DFT results

| Crystal | Space group | System | Theory | Remark | Local moment on the Ru atom (charge -1, in its PAW sphere) [μB] | Local moment on the Ru atom (charge -3, in its PAW sphere) [μB] |
|---|---|---|---|---|---|---|
| Si2CN4 | Aea2 | Ru on the C site | r²SCAN | the spin is unsure | 0.62 | 0.59 |